Relaxed structures from a DFT study of Ir(EtCp)(cod) adsorbed on Ir(111) precovered with 5.6 CO per nm²

They can include metastable forms and reference structures, such as a clean host or a free molecule. Learned potentials proposed many of the starting structures, and made any amorphous part.

A slab (C24H21Ir151O9), relaxed in rev-vdW-DF2 with the first 100 atoms held:
205
Lattice="13.643 0 0 -6.8215 11.8152 0 0 0 32.5" pbc="T T F"
Ir 1.364 0.788 6
Ir 4.093 0.788 6
Ir 6.821 0.788 6
Ir 9.55 0.788 6
Ir 12.279 0.788 6
Ir 0 3.151 6
Ir 2.729 3.151 6
Ir 5.457 3.151 6
Ir 8.186 3.151 6
Ir 10.914 3.151 6
Ir -1.364 5.514 6
Ir 1.364 5.514 6
Ir 4.093 5.514 6
Ir 6.822 5.514 6
Ir 9.55 5.514 6
Ir -2.729 7.877 6
Ir 0 7.877 6
Ir 2.729 7.877 6
Ir 5.457 7.877 6
Ir 8.186 7.877 6
Ir -4.093 10.24 6
Ir -1.364 10.24 6
Ir 1.364 10.24 6
Ir 4.093 10.24 6
Ir 6.822 10.24 6
Ir 0 0 8.228
Ir 2.729 0 8.228
Ir 5.457 0 8.228
Ir 8.186 0 8.228
Ir 10.914 0 8.228
Ir -1.364 2.363 8.228
Ir 1.364 2.363 8.228
Ir 4.093 2.363 8.228
Ir 6.822 2.363 8.228
Ir 9.55 2.363 8.228
Ir -2.729 4.726 8.228
Ir 0 4.726 8.228
Ir 2.729 4.726 8.228
Ir 5.457 4.726 8.228
Ir 8.186 4.726 8.228
Ir -4.093 7.089 8.228
Ir -1.364 7.089 8.228
Ir 1.364 7.089 8.228
Ir 4.093 7.089 8.228
Ir 6.821 7.089 8.228
Ir -5.457 9.452 8.228
Ir -2.729 9.452 8.228
Ir 0 9.452 8.228
Ir 2.729 9.452 8.228
Ir 5.457 9.452 8.228
Ir 0 1.575 10.456
Ir 2.729 1.575 10.456
Ir 5.457 1.575 10.456
Ir 8.186 1.575 10.456
Ir 10.914 1.575 10.456
Ir -1.364 3.938 10.456
Ir 1.364 3.938 10.456
Ir 4.093 3.938 10.456
Ir 6.822 3.938 10.456
Ir 9.55 3.938 10.456
Ir -2.729 6.301 10.456
Ir 0 6.301 10.456
Ir 2.729 6.301 10.456
Ir 5.457 6.301 10.456
Ir 8.186 6.301 10.456
Ir -4.093 8.665 10.456
Ir -1.364 8.665 10.456
Ir 1.364 8.665 10.456
Ir 4.093 8.665 10.456
Ir 6.821 8.665 10.456
Ir -5.457 11.027 10.456
Ir -2.729 11.027 10.456
Ir 0 11.027 10.456
Ir 2.729 11.027 10.456
Ir 5.457 11.027 10.456
Ir 1.364 0.788 12.684
Ir 4.093 0.788 12.684
Ir 6.821 0.788 12.684
Ir 9.55 0.788 12.684
Ir 12.279 0.788 12.684
Ir 0 3.151 12.684
Ir 2.729 3.151 12.684
Ir 5.457 3.151 12.684
Ir 8.186 3.151 12.684
Ir 10.914 3.151 12.684
Ir -1.364 5.514 12.684
Ir 1.364 5.514 12.684
Ir 4.093 5.514 12.684
Ir 6.822 5.514 12.684
Ir 9.55 5.514 12.684
Ir -2.729 7.877 12.684
Ir 0 7.877 12.684
Ir 2.729 7.877 12.684
Ir 5.457 7.877 12.684
Ir 8.186 7.877 12.684
Ir -4.093 10.24 12.684
Ir -1.364 10.24 12.684
Ir 1.364 10.24 12.684
Ir 4.093 10.24 12.684
Ir 6.822 10.24 12.684
Ir 5.465 0.004 14.929
Ir 10.914 0.001 14.896
Ir 9.555 2.348 14.905
Ir 1.369 2.371 14.889
Ir 4.096 2.367 14.905
Ir 6.803 2.352 14.902
Ir 12.275 2.36 14.894
Ir -2.722 4.727 14.878
Ir 0.026 4.738 14.928
Ir 2.715 4.731 14.928
Ir 5.446 4.738 14.903
Ir 8.178 4.726 14.885
Ir -4.096 7.106 14.894
Ir -1.358 7.09 14.892
Ir 1.365 7.073 14.928
Ir 6.808 7.092 14.899
Ir 2.736 9.437 14.906
Ir 5.454 9.436 14.898
Ir -5.446 9.458 14.928
Ir -2.741 9.454 14.903
Ir 0.003 9.452 14.899
Ir -6.813 11.807 14.889
Ir -4.1 11.803 14.908
Ir 1.343 11.806 14.902
Ir 4.099 7.094 14.955
Ir -0.017 1.569 17.033
Ir 2.733 1.572 17.05
Ir -1.401 3.929 17.047
Ir -2.754 6.272 17.043
Ir -1.365 8.671 17.046
Ir 2.73 11.047 17.047
Ir 5.455 11.05 17.041
Ir 8.199 1.593 17.059
Ir 4.101 3.926 17.057
Ir 6.85 3.937 17.058
Ir 9.547 3.943 17.057
Ir 8.206 6.283 17.054
Ir 1.351 8.678 17.053
Ir 6.829 8.667 17.063
Ir -2.736 11.028 17.064
Ir 10.9 1.586 17.181
Ir 5.452 1.605 17.311
Ir 1.349 3.886 17.306
Ir -0.057 6.319 17.305
Ir 2.72 6.3 17.26
Ir 5.509 6.282 17.3
Ir -4.08 8.649 17.301
Ir 4.103 8.725 17.306
Ir 0.011 11.013 17.307
Ir -5.471 11.056 17.311
C 5.396 1.757 19.14
C 1.264 3.578 19.118
C 5.772 6.218 19.121
C 2.711 6.3 19.104
C -0.371 6.377 19.118
C -3.954 8.599 19.135
C 4.171 8.998 19.121
C 0.087 10.814 19.13
C -5.647 11.225 19.134
C 10.96 1.588 19.403
H 12.01 1.238 19.483
H 11.271 3.81 19.829
H 3.034 11.46 19.893
C 9.918 0.726 20.014
C 10.654 2.924 19.973
H 9.696 5.673 20.053
O 5.378 1.86 20.297
O 1.187 3.375 20.259
H 7.713 4.184 20.325
O 5.942 6.19 20.269
O 2.702 6.301 20.262
O -0.595 6.389 20.258
O -3.871 8.59 20.292
O 4.217 9.188 20.268
O 0.146 10.687 20.283
O -5.785 11.344 20.281
C 8.924 1.547 20.606
C 9.364 2.916 20.57
H 7.98 1.206 21.026
C 8.565 4.093 21.027
C 9.335 5.407 21.06
H 8.689 6.224 21.405
H 10.211 5.358 21.725
Ir 10.883 1.63 21.772
H 8.111 3.868 22.007
H 5.061 10.976 22.052
H -0.876 3.52 22.216
H 0.602 1.649 22.399
C -1.218 2.663 22.81
C 4.938 11.78 22.787
H 2.837 11.302 22.89
C -0.108 1.722 23.237
C 10.432 0.163 23.275
H 6.971 11.387 23.347
H 10.671 3.779 23.387
C 11.195 2.828 23.525
C 13.014 0.312 23.581
H 0.457 2.153 24.084
C 10.093 0.813 24.597
H 9.016 1.04 24.591
H 12.811 0.215 24.658
C 10.888 2.113 24.834
H 10.255 0.099 25.426
H 11.826 1.904 25.368
H 10.307 2.783 25.484

A slab (C24H21Ir151O9), relaxed in rev-vdW-DF2 with the first 100 atoms held:
205
Lattice="13.643 0 0 -6.8215 11.8152 0 0 0 32.5" pbc="T T F"
Ir 1.364 0.788 6
Ir 4.093 0.788 6
Ir 6.821 0.788 6
Ir 9.55 0.788 6
Ir 12.279 0.788 6
Ir 0 3.151 6
Ir 2.729 3.151 6
Ir 5.457 3.151 6
Ir 8.186 3.151 6
Ir 10.914 3.151 6
Ir -1.364 5.514 6
Ir 1.364 5.514 6
Ir 4.093 5.514 6
Ir 6.822 5.514 6
Ir 9.55 5.514 6
Ir -2.729 7.877 6
Ir 0 7.877 6
Ir 2.729 7.877 6
Ir 5.457 7.877 6
Ir 8.186 7.877 6
Ir -4.093 10.24 6
Ir -1.364 10.24 6
Ir 1.364 10.24 6
Ir 4.093 10.24 6
Ir 6.822 10.24 6
Ir 0 0 8.228
Ir 2.729 0 8.228
Ir 5.457 0 8.228
Ir 8.186 0 8.228
Ir 10.914 0 8.228
Ir -1.364 2.363 8.228
Ir 1.364 2.363 8.228
Ir 4.093 2.363 8.228
Ir 6.822 2.363 8.228
Ir 9.55 2.363 8.228
Ir -2.729 4.726 8.228
Ir 0 4.726 8.228
Ir 2.729 4.726 8.228
Ir 5.457 4.726 8.228
Ir 8.186 4.726 8.228
Ir -4.093 7.089 8.228
Ir -1.364 7.089 8.228
Ir 1.364 7.089 8.228
Ir 4.093 7.089 8.228
Ir 6.821 7.089 8.228
Ir -5.457 9.452 8.228
Ir -2.729 9.452 8.228
Ir 0 9.452 8.228
Ir 2.729 9.452 8.228
Ir 5.457 9.452 8.228
Ir 0 1.575 10.456
Ir 2.729 1.575 10.456
Ir 5.457 1.575 10.456
Ir 8.186 1.575 10.456
Ir 10.914 1.575 10.456
Ir -1.364 3.938 10.456
Ir 1.364 3.938 10.456
Ir 4.093 3.938 10.456
Ir 6.822 3.938 10.456
Ir 9.55 3.938 10.456
Ir -2.729 6.301 10.456
Ir 0 6.301 10.456
Ir 2.729 6.301 10.456
Ir 5.457 6.301 10.456
Ir 8.186 6.301 10.456
Ir -4.093 8.665 10.456
Ir -1.364 8.665 10.456
Ir 1.364 8.665 10.456
Ir 4.093 8.665 10.456
Ir 6.821 8.665 10.456
Ir -5.457 11.027 10.456
Ir -2.729 11.027 10.456
Ir 0 11.027 10.456
Ir 2.729 11.027 10.456
Ir 5.457 11.027 10.456
Ir 1.364 0.788 12.684
Ir 4.093 0.788 12.684
Ir 6.821 0.788 12.684
Ir 9.55 0.788 12.684
Ir 12.279 0.788 12.684
Ir 0 3.151 12.684
Ir 2.729 3.151 12.684
Ir 5.457 3.151 12.684
Ir 8.186 3.151 12.684
Ir 10.914 3.151 12.684
Ir -1.364 5.514 12.684
Ir 1.364 5.514 12.684
Ir 4.093 5.514 12.684
Ir 6.822 5.514 12.684
Ir 9.55 5.514 12.684
Ir -2.729 7.877 12.684
Ir 0 7.877 12.684
Ir 2.729 7.877 12.684
Ir 5.457 7.877 12.684
Ir 8.186 7.877 12.684
Ir -4.093 10.24 12.684
Ir -1.364 10.24 12.684
Ir 1.364 10.24 12.684
Ir 4.093 10.24 12.684
Ir 6.822 10.24 12.684
Ir 5.465 0.004 14.929
Ir 10.914 0.001 14.896
Ir 9.556 2.348 14.905
Ir 1.369 2.37 14.889
Ir 4.096 2.366 14.905
Ir 6.803 2.351 14.902
Ir 12.276 2.36 14.894
Ir -2.721 4.727 14.878
Ir 0.026 4.737 14.928
Ir 2.715 4.731 14.928
Ir 5.446 4.738 14.903
Ir 8.178 4.725 14.885
Ir -4.096 7.106 14.894
Ir -1.358 7.09 14.892
Ir 1.365 7.073 14.928
Ir 6.808 7.092 14.899
Ir 2.736 9.437 14.905
Ir 5.454 9.436 14.898
Ir -5.446 9.458 14.928
Ir -2.741 9.453 14.904
Ir 0.003 9.451 14.899
Ir -6.813 11.807 14.888
Ir -4.1 11.803 14.908
Ir 1.343 11.806 14.902
Ir 4.099 7.094 14.955
Ir -0.017 1.569 17.033
Ir 2.734 1.572 17.05
Ir -1.401 3.929 17.047
Ir -2.754 6.272 17.043
Ir -1.365 8.671 17.046
Ir 2.73 11.047 17.047
Ir 5.456 11.049 17.04
Ir 8.2 1.593 17.059
Ir 4.101 3.926 17.056
Ir 6.851 3.937 17.058
Ir 9.547 3.943 17.057
Ir 8.207 6.283 17.054
Ir 1.352 8.678 17.053
Ir 6.829 8.667 17.063
Ir -2.735 11.027 17.064
Ir 10.9 1.586 17.18
Ir 5.453 1.604 17.311
Ir 1.349 3.886 17.306
Ir -0.056 6.318 17.305
Ir 2.72 6.299 17.26
Ir 5.51 6.282 17.301
Ir -4.08 8.649 17.302
Ir 4.104 8.725 17.306
Ir 0.011 11.013 17.306
Ir -5.47 11.055 17.311
C 5.402 1.757 19.14
C 1.264 3.579 19.118
C 5.776 6.211 19.121
C 2.712 6.299 19.104
C -0.371 6.375 19.119
C -3.957 8.59 19.136
C 4.17 8.993 19.122
C 0.086 10.812 19.129
C -5.641 11.225 19.134
C 10.97 1.585 19.4
H 12.024 1.244 19.474
H 11.271 3.806 19.833
H 3.061 11.447 19.89
C 9.94 0.712 20.016
C 10.659 2.916 19.979
H 9.683 5.654 20.068
O 5.387 1.861 20.298
O 1.186 3.376 20.259
O 5.948 6.179 20.268
O 2.702 6.299 20.262
O -0.594 6.385 20.258
O -3.877 8.574 20.292
O 4.215 9.179 20.269
O 0.145 10.682 20.283
O -5.775 11.345 20.282
H 7.711 4.152 20.371
C 8.947 1.524 20.622
C 9.376 2.897 20.588
H 8.008 1.175 21.049
C 8.575 4.066 21.058
C 9.336 5.387 21.08
H 8.689 6.2 21.432
H 10.22 5.344 21.735
Ir 10.915 1.61 21.769
H 8.14 3.837 22.046
H 5.139 10.972 21.999
H -0.871 3.525 22.23
H 0.64 1.677 22.373
C -1.195 2.652 22.811
C 5.007 11.76 22.751
H 2.917 11.242 22.861
C -0.066 1.723 23.216
C 10.502 0.11 23.251
H 7.051 11.392 23.287
H 10.681 3.729 23.421
C 13.083 0.299 23.54
C 11.221 2.783 23.538
H 0.498 2.15 24.067
H 12.891 0.181 24.617
C 10.164 0.732 24.586
H 9.082 0.938 24.594
C 10.937 2.041 24.838
H 10.346 0.007 25.402
H 11.883 1.841 25.361
H 10.349 2.69 25.503

A slab (C24H21Ir151O9), relaxed in rev-vdW-DF2 with the first 100 atoms held:
205
Lattice="13.643 0 0 -6.8215 11.8152 0 0 0 32.5" pbc="T T F"
Ir 1.364 0.788 6
Ir 4.093 0.788 6
Ir 6.821 0.788 6
Ir 9.55 0.788 6
Ir 12.279 0.788 6
Ir 0 3.151 6
Ir 2.729 3.151 6
Ir 5.457 3.151 6
Ir 8.186 3.151 6
Ir 10.914 3.151 6
Ir -1.364 5.514 6
Ir 1.364 5.514 6
Ir 4.093 5.514 6
Ir 6.822 5.514 6
Ir 9.55 5.514 6
Ir -2.729 7.877 6
Ir 0 7.877 6
Ir 2.729 7.877 6
Ir 5.457 7.877 6
Ir 8.186 7.877 6
Ir -4.093 10.24 6
Ir -1.364 10.24 6
Ir 1.364 10.24 6
Ir 4.093 10.24 6
Ir 6.822 10.24 6
Ir 0 0 8.228
Ir 2.729 0 8.228
Ir 5.457 0 8.228
Ir 8.186 0 8.228
Ir 10.914 0 8.228
Ir -1.364 2.363 8.228
Ir 1.364 2.363 8.228
Ir 4.093 2.363 8.228
Ir 6.822 2.363 8.228
Ir 9.55 2.363 8.228
Ir -2.729 4.726 8.228
Ir 0 4.726 8.228
Ir 2.729 4.726 8.228
Ir 5.457 4.726 8.228
Ir 8.186 4.726 8.228
Ir -4.093 7.089 8.228
Ir -1.364 7.089 8.228
Ir 1.364 7.089 8.228
Ir 4.093 7.089 8.228
Ir 6.821 7.089 8.228
Ir -5.457 9.452 8.228
Ir -2.729 9.452 8.228
Ir 0 9.452 8.228
Ir 2.729 9.452 8.228
Ir 5.457 9.452 8.228
Ir 0 1.575 10.456
Ir 2.729 1.575 10.456
Ir 5.457 1.575 10.456
Ir 8.186 1.575 10.456
Ir 10.914 1.575 10.456
Ir -1.364 3.938 10.456
Ir 1.364 3.938 10.456
Ir 4.093 3.938 10.456
Ir 6.822 3.938 10.456
Ir 9.55 3.938 10.456
Ir -2.729 6.301 10.456
Ir 0 6.301 10.456
Ir 2.729 6.301 10.456
Ir 5.457 6.301 10.456
Ir 8.186 6.301 10.456
Ir -4.093 8.665 10.456
Ir -1.364 8.665 10.456
Ir 1.364 8.665 10.456
Ir 4.093 8.665 10.456
Ir 6.821 8.665 10.456
Ir -5.457 11.027 10.456
Ir -2.729 11.027 10.456
Ir 0 11.027 10.456
Ir 2.729 11.027 10.456
Ir 5.457 11.027 10.456
Ir 1.364 0.788 12.684
Ir 4.093 0.788 12.684
Ir 6.821 0.788 12.684
Ir 9.55 0.788 12.684
Ir 12.279 0.788 12.684
Ir 0 3.151 12.684
Ir 2.729 3.151 12.684
Ir 5.457 3.151 12.684
Ir 8.186 3.151 12.684
Ir 10.914 3.151 12.684
Ir -1.364 5.514 12.684
Ir 1.364 5.514 12.684
Ir 4.093 5.514 12.684
Ir 6.822 5.514 12.684
Ir 9.55 5.514 12.684
Ir -2.729 7.877 12.684
Ir 0 7.877 12.684
Ir 2.729 7.877 12.684
Ir 5.457 7.877 12.684
Ir 8.186 7.877 12.684
Ir -4.093 10.24 12.684
Ir -1.364 10.24 12.684
Ir 1.364 10.24 12.684
Ir 4.093 10.24 12.684
Ir 6.822 10.24 12.684
Ir 5.466 0.003 14.924
Ir 10.921 0 14.9
Ir 6.805 2.349 14.899
Ir 9.555 2.347 14.902
Ir 1.367 2.368 14.891
Ir 4.094 2.36 14.897
Ir 12.278 2.359 14.894
Ir -2.721 4.728 14.878
Ir 0.024 4.738 14.926
Ir 2.709 4.727 14.922
Ir 5.447 4.732 14.89
Ir 8.183 4.728 14.888
Ir -4.096 7.111 14.898
Ir -1.36 7.089 14.894
Ir 1.374 7.069 14.932
Ir 4.093 7.11 14.928
Ir 6.816 7.105 14.9
Ir 2.733 9.442 14.897
Ir 5.464 9.441 14.919
Ir -2.737 9.456 14.896
Ir 0.003 9.453 14.896
Ir -6.811 11.8 14.895
Ir -4.096 11.806 14.904
Ir 1.343 11.808 14.902
Ir -5.449 9.454 14.963
Ir -0.023 1.57 17.037
Ir 2.74 1.578 17.046
Ir -1.396 3.934 17.046
Ir -2.751 6.266 17.047
Ir -1.355 8.672 17.039
Ir 2.728 11.055 17.046
Ir 5.446 11.061 17.049
Ir 8.195 1.594 17.058
Ir 4.118 3.941 17.052
Ir 9.54 3.946 17.054
Ir 6.834 3.957 17.068
Ir 5.478 6.262 17.062
Ir 8.19 6.261 17.062
Ir 1.349 8.673 17.05
Ir -2.726 11.033 17.059
Ir 10.897 1.591 17.179
Ir 5.453 1.611 17.313
Ir 1.347 3.886 17.303
Ir -0.045 6.318 17.304
Ir 2.745 6.29 17.282
Ir -4.044 8.646 17.294
Ir 6.815 8.631 17.275
Ir 4.066 8.708 17.298
Ir 0.013 11.017 17.304
Ir -5.459 11.078 17.305
C 5.377 1.754 19.141
C 1.253 3.574 19.113
C 2.905 6.183 19.114
C -0.283 6.39 19.127
C 6.842 8.431 19.107
C -3.723 8.646 19.11
C 3.907 9.012 19.103
C 0.089 10.827 19.128
C -5.529 11.323 19.128
C 10.922 1.642 19.402
H 11.966 1.279 19.5
H 11.263 3.864 19.805
C 10.626 2.991 19.947
H 2.959 11.539 19.899
C 9.857 0.805 20.005
H 9.742 5.758 20.017
H 7.716 4.323 20.212
O 3.796 9.228 20.241
O 5.344 1.852 20.298
O 1.167 3.365 20.253
O 3.005 6.108 20.266
O -0.451 6.415 20.276
O 6.866 8.304 20.26
O -3.513 8.671 20.25
O 0.15 10.707 20.282
O -5.595 11.48 20.277
C 9.326 3.012 20.522
C 8.865 1.65 20.568
C 8.538 4.209 20.949
H 7.909 1.329 20.977
C 9.338 5.505 21.01
H 8.7 6.34 21.329
H 10.186 5.437 21.71
Ir 10.807 1.709 21.764
H 8.044 3.993 21.911
H 4.94 11.037 22.045
H -0.927 3.571 22.23
H 0.522 1.678 22.419
C 11.648 0.028 22.78
C -1.288 2.716 22.817
H 2.718 11.399 22.867
C -0.196 1.757 23.25
C 10.32 0.246 23.259
H 6.851 11.418 23.348
H 10.614 3.857 23.386
C 11.122 2.897 23.523
C 12.903 0.353 23.582
H 0.368 2.175 24.105
C 9.983 0.897 24.581
H 8.909 1.141 24.569
H 12.693 0.253 24.658
C 10.797 2.182 24.828
H 10.127 0.177 25.409
H 11.729 1.956 25.366
H 10.223 2.858 25.477

A slab (C24H21Ir151O9), relaxed in rev-vdW-DF2 with the first 100 atoms held:
205
Lattice="13.643 0 0 -6.8215 11.8152 0 0 0 32.5" pbc="T T F"
Ir 1.364 0.788 6
Ir 4.093 0.788 6
Ir 6.821 0.788 6
Ir 9.55 0.788 6
Ir 12.279 0.788 6
Ir 0 3.151 6
Ir 2.729 3.151 6
Ir 5.457 3.151 6
Ir 8.186 3.151 6
Ir 10.914 3.151 6
Ir -1.364 5.514 6
Ir 1.364 5.514 6
Ir 4.093 5.514 6
Ir 6.822 5.514 6
Ir 9.55 5.514 6
Ir -2.729 7.877 6
Ir 0 7.877 6
Ir 2.729 7.877 6
Ir 5.457 7.877 6
Ir 8.186 7.877 6
Ir -4.093 10.24 6
Ir -1.364 10.24 6
Ir 1.364 10.24 6
Ir 4.093 10.24 6
Ir 6.822 10.24 6
Ir 0 0 8.228
Ir 2.729 0 8.228
Ir 5.457 0 8.228
Ir 8.186 0 8.228
Ir 10.914 0 8.228
Ir -1.364 2.363 8.228
Ir 1.364 2.363 8.228
Ir 4.093 2.363 8.228
Ir 6.822 2.363 8.228
Ir 9.55 2.363 8.228
Ir -2.729 4.726 8.228
Ir 0 4.726 8.228
Ir 2.729 4.726 8.228
Ir 5.457 4.726 8.228
Ir 8.186 4.726 8.228
Ir -4.093 7.089 8.228
Ir -1.364 7.089 8.228
Ir 1.364 7.089 8.228
Ir 4.093 7.089 8.228
Ir 6.821 7.089 8.228
Ir -5.457 9.452 8.228
Ir -2.729 9.452 8.228
Ir 0 9.452 8.228
Ir 2.729 9.452 8.228
Ir 5.457 9.452 8.228
Ir 0 1.575 10.456
Ir 2.729 1.575 10.456
Ir 5.457 1.575 10.456
Ir 8.186 1.575 10.456
Ir 10.914 1.575 10.456
Ir -1.364 3.938 10.456
Ir 1.364 3.938 10.456
Ir 4.093 3.938 10.456
Ir 6.822 3.938 10.456
Ir 9.55 3.938 10.456
Ir -2.729 6.301 10.456
Ir 0 6.301 10.456
Ir 2.729 6.301 10.456
Ir 5.457 6.301 10.456
Ir 8.186 6.301 10.456
Ir -4.093 8.665 10.456
Ir -1.364 8.665 10.456
Ir 1.364 8.665 10.456
Ir 4.093 8.665 10.456
Ir 6.821 8.665 10.456
Ir -5.457 11.027 10.456
Ir -2.729 11.027 10.456
Ir 0 11.027 10.456
Ir 2.729 11.027 10.456
Ir 5.457 11.027 10.456
Ir 1.364 0.788 12.684
Ir 4.093 0.788 12.684
Ir 6.821 0.788 12.684
Ir 9.55 0.788 12.684
Ir 12.279 0.788 12.684
Ir 0 3.151 12.684
Ir 2.729 3.151 12.684
Ir 5.457 3.151 12.684
Ir 8.186 3.151 12.684
Ir 10.914 3.151 12.684
Ir -1.364 5.514 12.684
Ir 1.364 5.514 12.684
Ir 4.093 5.514 12.684
Ir 6.822 5.514 12.684
Ir 9.55 5.514 12.684
Ir -2.729 7.877 12.684
Ir 0 7.877 12.684
Ir 2.729 7.877 12.684
Ir 5.457 7.877 12.684
Ir 8.186 7.877 12.684
Ir -4.093 10.24 12.684
Ir -1.364 10.24 12.684
Ir 1.364 10.24 12.684
Ir 4.093 10.24 12.684
Ir 6.822 10.24 12.684
Ir 5.467 0.003 14.924
Ir 10.921 0 14.9
Ir 6.805 2.349 14.899
Ir 9.556 2.347 14.902
Ir 1.368 2.368 14.891
Ir 4.095 2.36 14.897
Ir 12.279 2.358 14.894
Ir -2.721 4.728 14.879
Ir 0.025 4.738 14.926
Ir 2.709 4.727 14.922
Ir 5.448 4.731 14.89
Ir 8.183 4.728 14.888
Ir -4.095 7.11 14.898
Ir -1.359 7.088 14.894
Ir 1.374 7.069 14.932
Ir 4.094 7.11 14.928
Ir 6.817 7.105 14.9
Ir 2.733 9.442 14.896
Ir 5.464 9.441 14.919
Ir -2.736 9.456 14.896
Ir 0.004 9.452 14.896
Ir -6.811 11.799 14.895
Ir -4.096 11.806 14.904
Ir 1.343 11.808 14.902
Ir -5.449 9.454 14.962
Ir -0.021 1.569 17.037
Ir 2.741 1.578 17.046
Ir -1.396 3.934 17.047
Ir -2.751 6.265 17.047
Ir -1.354 8.672 17.039
Ir 2.728 11.055 17.046
Ir 5.447 11.059 17.049
Ir 8.196 1.594 17.058
Ir 4.119 3.94 17.051
Ir 9.54 3.945 17.055
Ir 6.835 3.956 17.068
Ir 5.478 6.262 17.062
Ir 8.19 6.26 17.062
Ir 1.35 8.672 17.05
Ir -2.725 11.033 17.059
Ir 10.899 1.59 17.177
Ir 5.454 1.611 17.313
Ir 1.348 3.886 17.302
Ir -0.045 6.318 17.304
Ir 2.746 6.29 17.282
Ir -4.043 8.645 17.294
Ir 6.816 8.63 17.275
Ir 4.067 8.707 17.297
Ir 0.014 11.017 17.304
Ir -5.459 11.078 17.304
C 5.384 1.754 19.142
C 1.257 3.574 19.113
C 2.906 6.181 19.114
C -0.28 6.392 19.128
C 6.846 8.424 19.107
C -3.722 8.648 19.109
C 3.908 9.007 19.104
C 0.094 10.831 19.128
C -5.525 11.32 19.128
C 10.943 1.625 19.398
H 11.983 1.247 19.485
H 11.32 3.838 19.809
H 2.958 11.534 19.895
C 9.873 0.798 20.007
C 10.672 2.973 19.954
H 9.841 5.751 20.053
O -3.512 8.676 20.25
O 3.798 9.219 20.242
O 5.355 1.853 20.299
O 1.173 3.368 20.253
H 7.788 4.349 20.259
O 3.006 6.106 20.266
O -0.446 6.418 20.276
O 6.874 8.292 20.259
O 0.159 10.715 20.283
O -5.588 11.474 20.278
C 9.38 3.01 20.544
C 8.9 1.654 20.588
H 7.944 1.343 21.006
C 8.615 4.216 20.986
C 9.439 5.498 21.048
H 8.818 6.343 21.375
H 10.289 5.411 21.741
Ir 10.858 1.676 21.76
H 8.129 4.004 21.953
H 4.986 11 21.995
H -0.864 3.526 22.226
H 0.582 1.628 22.372
C 4.885 11.795 22.744
C -1.219 2.665 22.806
H 2.777 11.354 22.852
C 10.386 0.195 23.243
C -0.125 1.697 23.212
H 6.916 11.356 23.275
H 10.693 3.803 23.413
C 12.974 0.289 23.532
C 11.2 2.839 23.53
H 0.449 2.102 24.067
H 12.779 0.174 24.609
C 10.068 0.829 24.577
H 8.995 1.077 24.582
C 10.889 2.108 24.829
H 10.22 0.098 25.393
H 11.827 1.872 25.353
H 10.326 2.778 25.496
